First-principles data

Formula & Symmetry & Case & Method & Remark & Result & observed \\
\hline
HfSSe & C2/m & under an applied pressure of 1.5 GPa & PET-MAD-S 1.6+D3(BJ) (machine-learned potential) & without LO-TO splitting & maximum zone-center phonon frequency (no LO-TO splitting) 312 cm⁻¹ & - \\
stishovite (silicon dioxide) & - & - & rSCAN & - & heat of formation -2.9 eV atom⁻¹ & formation enthalpy = -3.0207 eV/atom (stishovite, 298 K) \\
spinel Y2CdS4 & Fd-3m & +3% biaxial strain in the (001) plane, other dimensions held & GGA-PBEsol & doubtful & orientationally averaged electronic relative permittivity ε_r,∞ 6.341; n_avg (long-wavelength limit, mean over directions) 2.518 & - \\
sodium fluorotitanate (Na2TiF6) & P-3m1 & - & LDA+U & - & mean atomic volume 11 Å³ per atom & - \\